Simulation summary

HSE06+D3 gives Cs2MgGeSe4 [I-42m] a total magnetic moment per atom of 0.0 μ_B/atom. r²SCAN gives Pd5Bi2 [C2/m] a total magnetic moment per atom of 0.0 μ_B/atom.